Relaxed structures from a DFT study of a Si vacancy near the interface of SiO2 on the polar faces of 4H-SiC (model 3)

They can include metastable forms and reference structures, such as a clean host or a free molecule. Learned potentials proposed many of the starting structures, and made any amorphous part.

A periodic cell (C91H8O62Si118, charge +1, net moment 1 μB), relaxed in r2SCAN:
279
Lattice="11.0972 0 0 -0.4268 11.089 0 -0.2774 0.1456 26.3739" pbc="T T T"
C 4.122 4.502 0.6
C 3.272 7.491 0.581
C 0.039 0.059 0.745
C 8.031 0.795 0.664
C 5.029 1.533 0.694
C 1.959 2.19 0.749
C 10.13 3.018 0.723
C 7.136 3.774 0.662
C 1.153 5.227 0.74
C 5.506 9.652 0.668
C 9.297 5.974 0.785
C 6.312 6.716 0.754
C 0.333 8.18 0.788
C 8.51 8.988 0.816
C 2.416 10.417 0.84
Si 3.716 2.759 1.228
Si 9.772 1.269 1.265
Si 6.738 2.036 1.297
Si 0.726 3.504 1.328
Si 8.848 4.249 1.31
Si 5.849 4.988 1.293
Si 2.865 5.746 1.257
Si 8.028 7.211 1.337
Si 5.01 7.948 1.291
Si 4.19 10.892 1.275
Si -0.105 6.463 1.359
Si 2.03 8.664 1.368
Si 10.229 9.453 1.4
Si 7.173 10.191 1.359
Si 1.625 0.55 1.616
C 9.73 1.282 3.197
C 6.728 2.029 3.193
C 3.723 2.767 3.163
C 0.748 3.504 3.227
C 8.855 4.243 3.21
C 5.86 4.986 3.189
C 2.885 5.737 3.175
C -0.096 6.466 3.248
C 8.017 7.223 3.227
C 5.01 7.948 3.194
C 7.165 10.17 3.236
C 4.17 10.895 3.197
C 2.041 8.672 3.26
C 10.179 9.432 3.282
C 1.616 0.55 3.409
Si 6.302 0.305 3.841
Si 8.44 2.515 3.828
Si 5.438 3.262 3.813
Si 2.46 4.007 3.821
Si 7.577 5.481 3.828
Si 4.585 6.222 3.823
Si 6.724 8.439 3.841
Si 3.346 1.054 3.881
Si 0.312 1.798 3.9
Si 10.566 4.742 3.852
Si 1.612 6.95 3.865
Si 9.728 7.702 3.873
Si 3.745 9.176 3.856
Si 0.77 9.893 3.942
Si 8.88 10.658 3.865
C 6.303 0.301 5.743
C 8.438 2.517 5.735
C 5.444 3.262 5.722
C 2.465 4.006 5.734
C 7.58 5.483 5.73
C 4.589 6.224 5.728
C 6.724 8.436 5.743
C 3.332 1.052 5.776
C 0.322 1.792 5.788
C 10.575 4.745 5.753
C 1.615 6.958 5.765
C 9.724 7.702 5.771
C 3.744 9.181 5.759
C 0.766 9.909 5.823
C 8.871 10.652 5.764
Si 6.726 2.027 6.349
Si 8.864 4.25 6.347
Si 5.868 4.992 6.342
Si 1.615 0.561 6.406
Si 9.713 1.288 6.378
Si 3.743 2.779 6.368
Si 0.76 3.519 6.378
Si 2.89 5.727 6.371
Si -0.09 6.471 6.383
Si 8.01 7.208 6.361
Si 5.017 7.943 6.37
Si 2.048 8.676 6.409
Si 10.147 9.423 6.408
Si 7.159 10.156 6.37
Si 4.175 10.901 6.385
C 6.724 2.023 8.242
C 8.871 4.255 8.236
C 5.867 4.995 8.235
C 1.611 0.564 8.316
C 9.718 1.282 8.262
C 3.735 2.78 8.263
C 0.761 3.517 8.28
C 2.886 5.728 8.273
C -0.082 6.48 8.284
C 8.018 7.212 8.25
C 5.014 7.94 8.268
C 2.045 8.681 8.307
C 10.151 9.429 8.307
C 7.161 10.15 8.268
C 4.168 10.901 8.278
Si 7.154 3.759 8.828
Si 10.993 0.067 8.935
Si 8.014 0.79 8.875
Si 5.007 1.547 8.884
Si 2.043 2.294 8.924
Si 10.139 3.004 8.858
Si 4.162 4.497 8.886
Si 1.187 5.24 8.908
Si 9.302 5.988 8.87
Si 6.314 6.721 8.868
Si 3.313 7.439 8.93
Si 0.338 8.207 8.938
Si 8.448 8.924 8.918
Si 5.45 9.664 8.892
Si 2.465 10.408 8.928
C 10.133 2.994 10.747
C 7.157 3.763 10.694
C 8.014 0.784 10.765
C 4.993 1.555 10.781
C 4.162 4.498 10.782
C 1.18 5.23 10.838
C 9.323 5.993 10.759
C 6.328 6.727 10.752
C 8.463 8.917 10.838
C 5.449 9.66 10.783
C 2.462 10.414 10.833
C -0.106 0.079 10.863
C 2.037 2.314 10.876
C 3.306 7.421 10.854
C 0.349 8.222 10.86
Si 6.726 2.038 11.302
Si 0.703 3.518 11.346
Si 8.863 4.259 11.281
Si 5.887 5 11.312
Si -0.077 6.496 11.429
Si 8.033 7.173 11.435
Si 5.033 7.927 11.402
Si 7.163 10.147 11.401
Si 4.181 10.907 11.403
Si 1.614 0.57 11.455
Si 9.682 1.301 11.459
Si 3.769 2.817 11.497
Si 2.892 5.676 11.498
Si 2.065 8.691 11.499
Si 10.156 9.444 11.511
C 6.731 2.022 13.117
O 0.408 3.504 13.122
C 8.88 4.265 13.101
C 5.889 5.011 13.13
C 1.628 0.647 13.343
C -0.024 6.476 13.332
C 5.043 7.9 13.278
C 7.163 10.133 13.28
C 4.203 10.93 13.282
C 8.056 7.131 13.371
C 2.108 8.685 13.436
C 9.656 1.34 13.456
C 3.78 2.937 13.531
C 2.922 5.522 13.486
C 10.177 9.47 13.473
Si 6.342 0.356 13.794
Si 10.439 4.825 13.798
Si 3.394 1.102 13.941
Si 0.286 1.858 13.934
Si 8.285 2.683 13.896
Si 5.693 3.344 13.933
Si 7.55 5.302 13.889
Si 4.673 6.147 13.888
Si 6.761 8.371 13.861
C 2.857 4.044 14.037
Si 9.75 7.691 14.011
Si 3.87 9.184 13.983
Si 0.828 9.982 14.05
Si 8.799 10.665 14.035
Si 1.688 6.912 14.056
C 7.211 3.781 15.134
O 2.137 3.813 15.254
O 6.487 0.574 15.406
O 10.216 4.947 15.401
O 3.523 0.786 15.536
O 4.921 5.958 15.492
H 9.771 7.649 15.491
O 6.726 8.271 15.485
O 4.239 9.151 15.616
O 1.724 7.138 15.686
O 1.026 10.212 15.683
O 8.491 10.68 15.67
Si 1.037 2.701 15.971
H 7.205 3.781 16.219
Si 2.397 0.175 16.522
Si 5.567 8.753 16.515
Si 7.132 11.113 16.485
O 1.577 1.513 16.919
O -0.034 3.321 17.035
Si 10.531 4.844 16.995
Si 4.751 6.047 17.09
Si 1.868 6.685 17.239
O 6.312 9.962 17.298
O 7.939 1.217 17.482
O 0.666 5.693 17.522
O 3.214 5.855 17.476
O 5.232 7.54 17.526
O 5.54 4.857 17.816
O 2.61 10.634 17.833
O 9.355 5.408 17.95
O 1.794 7.803 18.4
Si 7.615 1.672 18.983
O 7.039 3.179 19.037
Si 5.711 4.082 19.228
Si 9.604 6.183 19.399
O 10.492 7.56 19.388
Si 2.527 10.528 19.447
O 4.452 3.136 19.612
O 6.544 0.669 19.682
Si 0.88 8.164 19.709
O 9.008 1.625 19.805
O 1.121 9.778 19.831
O 8.133 6.588 19.911
O 3.808 9.616 19.875
O 3.007 0.927 20.099
O 10.374 5.081 20.32
O 5.931 5.195 20.377
O 5.863 7.855 20.464
Si 3.831 2.163 20.769
Si 6.755 6.536 20.757
Si 4.758 8.919 20.998
O 1.327 7.575 21.159
Si 6.276 0.578 21.293
Si 9.047 1.679 21.417
O 5.021 1.519 21.659
O 5.566 10.133 21.722
O 2.928 3.044 21.766
Si 10.342 4.47 21.82
O 9.389 3.172 21.89
O 10.133 0.648 22.007
O 7.598 1.201 21.99
O 3.788 8.122 22.003
O 2.793 5.687 22.094
O 7.136 6.423 22.329
Si 2.454 7.261 22.288
O 0.689 4.129 22.428
Si 2.289 4.246 22.63
O 9.653 5.584 22.745
O 8.745 9.632 23.257
Si 8.262 6.009 23.405
Si 9.508 11.049 23.45
O 2.014 7.599 23.848
O -0.119 11.015 24.116
O 2.695 4.189 24.214
O 8.669 7.274 24.306
Si 8.062 8.738 24.422
O 9.036 0.83 24.465
O 7.761 4.913 24.455
O 6.455 8.618 24.525
O 5.274 4.13 24.602
O 7.147 2.433 24.655
O 3.963 9.112 24.672
O 5.963 11.106 24.657
O 4.075 6.407 24.751
Si 3.167 7.735 25.039
Si 3.913 4.824 25.103
Si 7.595 0.995 25.182
Si 6.76 3.884 25.177
Si 5.386 9.678 25.184
Si 0.828 0.395 25.561
O 1.366 1.97 25.702
O 8.55 9.435 25.791
O 1.752 10.551 25.788
H 4.756 1.661 25.968
H 9.887 3.187 25.998
H 0.822 5.366 26.014
H 6.055 6.862 26.033
H 9.052 6.137 26.07
H 0.056 8.338 26.063

A periodic cell (C91H8O62Si118, net moment 2 μB), relaxed in r2SCAN:
279
Lattice="11.0972 0 0 -0.4268 11.089 0 -0.2774 0.1456 26.3739" pbc="T T T"
C 4.138 4.498 0.6
C 3.292 7.482 0.581
C 0.057 0.048 0.733
C 8.049 0.784 0.658
C 5.047 1.521 0.69
C 1.979 2.18 0.74
C 10.148 3.007 0.714
C 7.145 3.756 0.673
C 1.174 5.217 0.735
C 6.332 6.705 0.748
C 5.525 9.642 0.665
C 9.318 5.961 0.777
C 0.353 8.167 0.779
C 8.529 8.98 0.809
C 2.432 10.405 0.828
Si 3.736 2.749 1.224
Si 9.791 1.258 1.26
Si 6.755 2.02 1.303
Si 0.746 3.493 1.322
Si 8.866 4.236 1.305
Si 5.867 4.979 1.298
Si 2.884 5.738 1.261
Si 8.051 7.199 1.329
Si 5.032 7.936 1.29
Si 4.207 10.88 1.273
Si -0.085 6.45 1.356
Si 2.048 8.653 1.365
Si 10.25 9.441 1.394
Si 7.192 10.18 1.357
Si 1.645 0.539 1.606
C 9.755 1.267 3.187
C 6.753 2.012 3.191
C 3.749 2.754 3.154
C 0.773 3.49 3.216
C 8.88 4.229 3.201
C 5.884 4.975 3.186
C 2.91 5.724 3.172
C -0.071 6.451 3.241
C 8.043 7.209 3.217
C 5.036 7.933 3.189
C 7.19 10.155 3.23
C 4.194 10.88 3.189
C 2.065 8.658 3.252
C 10.203 9.417 3.272
C 1.64 0.534 3.396
Si 6.328 0.289 3.841
Si 8.466 2.501 3.825
Si 5.465 3.249 3.81
Si 2.485 3.993 3.817
Si 10.592 4.728 3.849
Si 7.604 5.468 3.825
Si 4.61 6.208 3.826
Si 6.751 8.423 3.84
Si 3.371 1.039 3.873
Si 0.338 1.784 3.893
Si 1.636 6.936 3.865
Si 9.753 7.687 3.871
Si 3.77 9.16 3.853
Si 0.794 9.877 3.934
Si 8.906 10.642 3.862
C 6.335 0.284 5.736
C 8.472 2.502 5.724
C 5.48 3.247 5.71
C 2.496 3.989 5.722
C 10.606 4.728 5.744
C 7.613 5.467 5.722
C 4.62 6.205 5.726
C 6.756 8.415 5.736
C 3.773 9.161 5.75
C 3.364 1.034 5.759
C 0.354 1.775 5.773
C 1.643 6.939 5.759
C 9.755 7.682 5.765
C 0.794 9.888 5.807
C 8.902 10.632 5.755
Si 6.761 2.014 6.345
Si 8.897 4.235 6.348
Si 5.906 4.974 6.344
Si 1.646 0.539 6.392
Si 9.746 1.27 6.37
Si 3.78 2.763 6.355
Si 0.791 3.502 6.373
Si 2.92 5.709 6.372
Si -0.061 6.45 6.389
Si 8.045 7.188 6.367
Si 5.05 7.925 6.368
Si 2.074 8.658 6.405
Si 10.178 9.401 6.409
Si 7.19 10.136 6.367
Si 4.205 10.882 6.377
C 9.753 1.26 8.242
C 6.767 2.011 8.23
C 3.783 2.762 8.233
C 8.911 4.239 8.228
C 5.915 4.976 8.232
C 1.648 0.536 8.284
C 0.799 3.494 8.263
C 2.921 5.71 8.266
C -0.049 6.454 8.287
C 8.059 7.188 8.255
C 5.052 7.923 8.258
C 2.072 8.661 8.295
C 10.187 9.402 8.303
C 7.194 10.125 8.256
C 4.201 10.879 8.26
Si 7.208 3.744 8.848
Si 8.048 0.766 8.859
Si 5.052 1.524 8.861
Si 2.092 2.263 8.889
Si 10.172 2.984 8.852
Si 4.208 4.481 8.871
Si 1.219 5.213 8.919
Si 9.341 5.96 8.897
Si 6.353 6.704 8.873
Si 3.348 7.43 8.917
Si 8.483 8.902 8.922
Si 5.482 9.648 8.889
Si 2.498 10.385 8.917
Si -0.493 11.134 8.92
Si 0.371 8.174 8.955
C 8.043 0.751 10.734
C 5.051 1.528 10.741
C 10.175 2.962 10.716
C 7.234 3.75 10.723
C 2.113 2.265 10.785
C 4.221 4.491 10.754
C 1.219 5.187 10.843
C 9.366 5.963 10.793
C 6.369 6.716 10.754
C 3.344 7.427 10.82
C 8.497 8.895 10.836
C 5.477 9.649 10.779
C 2.497 10.386 10.819
C -0.494 11.142 10.829
C 0.381 8.175 10.883
Si 6.775 2.014 11.287
Si 0.774 3.43 11.329
Si 5.946 4.986 11.319
Si 1.655 0.552 11.422
Si 9.704 1.269 11.422
Si 3.825 2.79 11.421
Si 8.964 4.228 11.368
Si 2.939 5.687 11.438
Si 5.065 7.917 11.396
Si 7.191 10.125 11.396
Si 4.206 10.901 11.403
Si -0.039 6.434 11.502
Si 8.076 7.153 11.46
Si 2.093 8.671 11.508
Si 10.194 9.426 11.504
O 0.579 3.19 12.949
C 6.774 2 13.097
C 5.968 5.01 13.139
C 9.047 4.232 13.217
C 1.653 0.608 13.305
C 5.071 7.912 13.271
C 7.167 10.107 13.277
C 4.2 10.954 13.298
C 9.639 1.269 13.368
C 3.847 2.953 13.403
C 3.007 5.585 13.363
C 0.005 6.458 13.42
C 8.096 7.12 13.395
C 10.201 9.474 13.442
C 2.129 8.678 13.468
C 3.002 4.127 13.682
Si 6.354 0.347 13.786
Si 0.263 1.79 13.823
Si 3.367 1.157 13.917
Si 8.334 2.643 13.889
Si 5.737 3.325 13.895
Si 7.642 5.266 13.942
Si 4.725 6.157 13.857
Si 6.784 8.35 13.868
Si 9.787 7.72 14.034
Si 3.882 9.195 13.979
Si 0.841 10.002 14.045
Si 8.806 10.643 14
Si 1.715 6.898 14.068
Si 10.499 4.902 14.236
C 7.205 3.719 15.133
O 0.595 4.17 15.199
O 6.47 0.539 15.405
O 3.362 1.021 15.549
O 4.834 5.95 15.478
H 9.799 7.847 15.503
O 6.696 8.221 15.495
O 9.627 5.419 15.588
O 4.233 9.182 15.611
O 8.491 10.673 15.645
O 1.679 7.048 15.716
O 0.934 10.369 15.676
Si 0.29 2.71 15.979
H 7.194 3.712 16.218
Si 2.187 0.445 16.502
Si 5.534 8.727 16.509
Si 7.127 11.075 16.467
O 1.276 1.767 16.878
O 10.255 3.297 17.038
Si 10.142 4.943 17.06
Si 4.629 6.029 17.07
Si 1.711 6.528 17.256
O 6.316 9.919 17.294
O 7.923 1.175 17.476
O 0.475 5.546 17.535
O 3.098 5.739 17.471
O 5.098 7.53 17.51
O 5.473 4.88 17.81
O 2.414 10.916 17.828
O 9.123 5.589 18.135
O 1.684 7.671 18.416
Si 7.595 1.689 18.949
O 7.015 3.195 18.98
Si 5.695 4.105 19.206
Si 2.472 10.616 19.412
Si 9.518 6.317 19.536
O 10.407 7.68 19.451
O 4.437 3.166 19.625
O 6.506 0.72 19.675
Si 0.836 8.174 19.717
O 8.981 1.635 19.787
O 3.778 9.687 19.765
O 1.121 9.779 19.802
O 2.975 0.961 20.18
O 8.111 6.761 20.169
O 5.955 5.205 20.363
O 10.353 5.189 20.371
O 5.74 7.856 20.503
Si 3.813 2.215 20.794
Si 6.666 6.573 20.848
Si 4.669 8.992 20.947
O 1.241 7.595 21.19
Si 6.25 0.63 21.283
Si 9.042 1.683 21.395
O 5.02 1.594 21.683
O 5.496 10.186 21.681
O 2.901 3.11 21.773
Si 10.311 4.51 21.835
O 9.423 3.167 21.862
O 10.123 0.644 21.986
O 7.592 1.213 21.981
O 3.659 8.264 21.967
O 2.793 5.753 22.098
Si 2.398 7.317 22.293
O 6.966 6.408 22.44
O 0.666 4.226 22.463
Si 2.272 4.315 22.637
O 9.539 5.567 22.753
O 8.756 9.631 23.249
Si 8.172 6.014 23.439
Si 9.515 11.053 23.434
O 2.004 7.61 23.874
O -0.11 11.024 24.099
O 2.682 4.233 24.218
O 8.648 7.279 24.307
Si 8.065 8.75 24.417
O 9.04 0.828 24.451
O 7.728 4.931 24.52
O 6.459 8.635 24.512
O 5.26 4.098 24.608
O 7.162 2.434 24.652
O 4.094 6.412 24.745
O 3.969 9.113 24.673
O 5.962 11.114 24.657
Si 3.178 7.734 25.046
Si 3.918 4.831 25.107
Si 7.605 0.992 25.18
Si 6.744 3.866 25.199
Si 5.391 9.682 25.183
Si 0.843 0.387 25.551
O 1.387 1.961 25.691
O 8.56 9.441 25.784
O 1.764 10.54 25.775
H 4.778 1.648 25.964
H 9.906 3.175 25.989
H 0.848 5.358 26.009
H 6.073 6.849 26.027
H 9.079 6.123 26.062
H 0.078 8.324 26.055

A periodic cell (C91H8O62Si118, net moment 2 μB), relaxed in r2SCAN:
279
Lattice="11.0972 0 0 -0.4268 11.089 0 -0.2774 0.1456 26.3739" pbc="T T T"
C 4.132 4.489 0.597
C 3.29 7.473 0.586
C 0.053 0.039 0.733
C 8.045 0.777 0.66
C 5.043 1.512 0.689
C 1.975 2.171 0.739
C 10.144 2.998 0.713
C 7.14 3.749 0.671
C 1.171 5.208 0.734
C 6.328 6.698 0.748
C 5.522 9.634 0.668
C 9.314 5.953 0.776
C 0.35 8.159 0.78
C 8.526 8.973 0.809
C 2.429 10.396 0.827
Si 3.731 2.74 1.224
Si 9.787 1.249 1.261
Si 6.751 2.012 1.304
Si 0.742 3.484 1.322
Si 8.862 4.228 1.304
Si 5.861 4.971 1.296
Si 2.88 5.729 1.262
Si 8.047 7.191 1.33
Si 5.029 7.929 1.294
Si 4.203 10.871 1.274
Si -0.088 6.442 1.356
Si 2.045 8.644 1.367
Si 10.247 9.432 1.395
Si 7.189 10.172 1.36
Si 1.641 0.53 1.606
C 9.751 1.257 3.187
C 6.749 2.003 3.19
C 3.745 2.745 3.153
C 0.769 3.481 3.215
C 8.876 4.22 3.2
C 5.879 4.967 3.184
C 2.906 5.715 3.172
C -0.075 6.442 3.24
C 8.04 7.201 3.217
C 5.032 7.925 3.192
C 7.186 10.146 3.232
C 4.191 10.87 3.189
C 2.062 8.648 3.253
C 10.2 9.407 3.272
C 1.637 0.524 3.396
Si 6.324 0.28 3.842
Si 8.463 2.491 3.824
Si 5.462 3.24 3.808
Si 2.482 3.984 3.817
Si 10.588 4.719 3.847
Si 7.6 5.46 3.823
Si 4.605 6.199 3.828
Si 6.748 8.414 3.842
Si 3.368 1.03 3.873
Si 0.335 1.774 3.892
Si 1.632 6.926 3.866
Si 9.751 7.677 3.872
Si 3.766 9.152 3.856
Si 0.791 9.867 3.935
Si 8.903 10.632 3.863
C 6.33 0.275 5.737
C 8.468 2.491 5.723
C 5.478 3.239 5.705
C 2.493 3.979 5.72
C 10.603 4.718 5.741
C 7.609 5.459 5.718
C 4.614 6.197 5.728
C 6.752 8.406 5.738
C 3.361 1.024 5.758
C 0.351 1.764 5.771
C 1.64 6.929 5.761
C 9.753 7.67 5.766
C 3.769 9.153 5.754
C 0.791 9.876 5.808
C 8.899 10.62 5.755
Si 6.757 2.004 6.344
Si 8.893 4.226 6.343
Si 5.902 4.966 6.34
Si 1.644 0.527 6.39
Si 9.744 1.258 6.368
Si 3.78 2.754 6.351
Si 0.789 3.491 6.37
Si 2.914 5.698 6.375
Si -0.062 6.437 6.393
Si 8.042 7.179 6.365
Si 5.045 7.917 6.372
Si 2.071 8.647 6.411
Si 10.177 9.389 6.41
Si 7.186 10.127 6.368
Si 4.202 10.875 6.382
C 9.751 1.247 8.238
C 6.761 2.001 8.229
C 3.784 2.753 8.225
C 8.905 4.231 8.219
C 5.91 4.97 8.226
C 1.647 0.522 8.278
C 0.797 3.478 8.255
C 2.913 5.696 8.271
C -0.048 6.437 8.293
C 8.056 7.18 8.252
C 5.045 7.916 8.264
C 2.07 8.648 8.304
C 10.187 9.388 8.305
C 7.19 10.118 8.257
C 4.197 10.873 8.268
Si 10.17 2.976 8.839
Si 7.201 3.735 8.837
Si 8.045 0.761 8.858
Si 5.047 1.519 8.873
Si 2.094 2.251 8.877
Si 4.203 4.47 8.865
Si 1.214 5.184 8.935
Si 9.339 5.951 8.891
Si 6.35 6.698 8.868
Si 3.343 7.412 8.927
Si 8.48 8.895 8.92
Si 5.478 9.643 8.895
Si 2.495 10.374 8.924
Si -0.491 11.123 8.917
Si 0.369 8.157 8.962
C 8.036 0.749 10.732
C 10.15 2.953 10.692
C 7.215 3.744 10.707
C 4.218 4.481 10.743
C 6.368 6.716 10.747
C 5.046 1.528 10.764
C 2.133 2.239 10.751
C 9.363 5.954 10.784
C 3.341 7.399 10.837
C 8.495 8.894 10.833
C 5.473 9.65 10.788
C 2.496 10.368 10.832
C -0.486 11.135 10.826
C 1.216 5.141 10.874
C 0.379 8.152 10.893
Si 6.775 2.015 11.301
Si 8.938 4.218 11.335
Si 5.935 4.986 11.301
Si 1.669 0.551 11.421
Si 9.702 1.268 11.404
Si 3.815 2.796 11.431
Si 0.756 3.333 11.389
Si 8.077 7.149 11.446
Si 5.065 7.916 11.395
Si 7.194 10.13 11.396
Si 4.199 10.899 11.424
Si 2.939 5.651 11.458
Si -0.038 6.399 11.511
Si 2.094 8.651 11.516
Si 10.195 9.415 11.501
C 6.785 2.013 13.118
C 5.95 5.026 13.118
C 8.987 4.236 13.168
C 1.644 0.698 13.323
C 5.086 7.935 13.272
C 7.197 10.147 13.277
C 4.191 10.962 13.327
C 9.718 1.342 13.352
C 3.845 2.95 13.402
C 3.015 5.586 13.379
C 0.009 6.385 13.439
C 8.099 7.127 13.38
C 10.206 9.465 13.443
Si 0.344 2.131 13.458
C 2.125 8.681 13.465
Si 6.354 0.361 13.787
Si 8.361 2.651 13.938
Si 5.741 3.347 13.887
Si 7.614 5.284 13.897
Si 4.743 6.193 13.855
Si 6.811 8.386 13.856
Si 3.354 1.18 13.962
Si 9.797 7.685 14.031
Si 3.884 9.202 13.996
Si 0.832 10.023 14.017
Si 8.86 10.707 13.985
C 3.087 4.167 14.051
Si 1.714 6.89 14.091
Si 10.452 4.753 14.156
O 0.281 3.418 14.516
C 7.19 3.782 15.13
O 2.738 4.071 15.209
O 6.458 0.562 15.41
O 4.875 6.039 15.48
H 9.782 7.749 15.507
O 6.757 8.291 15.483
O 3.264 1.022 15.59
O 9.9 5.158 15.645
O 4.266 9.175 15.628
O 8.512 10.747 15.642
O 1.692 7.022 15.737
O 0.965 10.216 15.656
H 7.179 3.789 16.214
Si 2.11 0.336 16.493
Si 5.595 8.763 16.51
Si 7.133 11.124 16.456
O 0.978 1.463 16.823
Si 10.486 1.814 17
Si 4.723 6.085 17.08
Si 10.291 4.88 17.182
Si 1.77 6.505 17.277
O 6.355 9.968 17.301
O 7.898 1.247 17.473
O 0.702 5.329 17.506
O 5.252 7.561 17.532
O 10.167 3.311 17.566
O 3.218 5.896 17.58
O 5.54 4.893 17.79
O 2.395 10.873 17.823
O 9.3 5.803 18.062
O 1.552 7.651 18.416
Si 7.564 1.713 18.975
O 7.018 3.227 19.047
Si 5.68 4.132 19.205
Si 2.472 10.62 19.411
Si 9.514 6.398 19.549
O 4.421 3.18 19.59
O 10.346 7.792 19.59
O 6.477 0.732 19.675
O 8.959 1.609 19.79
Si 0.809 8.202 19.756
O 3.777 9.695 19.77
O 1.128 9.797 19.836
O 8.055 6.725 20.119
O 2.975 0.979 20.152
O 5.877 5.233 20.372
O 10.335 5.232 20.351
O 5.737 7.887 20.523
Si 3.801 2.238 20.769
Si 6.632 6.581 20.847
Si 4.661 9.014 20.964
O 1.25 7.598 21.206
Si 6.231 0.657 21.29
Si 9.034 1.688 21.398
O 5.005 1.631 21.672
O 2.882 3.129 21.744
O 5.477 10.218 21.697
O 9.439 3.178 21.823
Si 10.308 4.534 21.81
O 10.108 0.646 21.992
O 7.576 1.242 21.98
O 3.656 8.288 21.988
O 2.815 5.766 22.102
Si 2.405 7.325 22.306
O 0.665 4.264 22.438
O 6.96 6.412 22.432
Si 2.272 4.332 22.624
O 9.523 5.57 22.739
O 8.75 9.626 23.248
Si 8.161 6.012 23.434
Si 9.508 11.047 23.437
O 2.001 7.605 23.886
O -0.116 11.019 24.099
O 2.676 4.23 24.205
O 8.639 7.273 24.306
Si 8.059 8.744 24.418
O 9.033 0.822 24.452
O 7.717 4.924 24.51
O 6.453 8.631 24.509
O 5.252 4.088 24.606
O 7.159 2.428 24.653
O 4.091 6.405 24.749
O 3.965 9.107 24.681
O 5.955 11.109 24.66
Si 3.91 4.823 25.104
Si 3.176 7.728 25.056
Si 7.599 0.986 25.184
Si 6.736 3.859 25.198
Si 5.386 9.677 25.187
Si 0.838 0.379 25.551
O 1.383 1.952 25.691
O 8.555 9.435 25.783
O 1.759 10.531 25.775
H 4.775 1.639 25.964
H 9.902 3.165 25.988
H 0.845 5.35 26.009
H 6.068 6.844 26.027
H 9.074 6.116 26.061
H 0.077 8.316 26.056
